[PBE0-D3(BJ)] gaseous Bi(NHtBu)3: Bi-N distance (centre to ligand) = 2.138 Å, intrinsic atomic orbital charge on the central Bi = 1.06 e, Bader charge on the central Bi = 1.42 e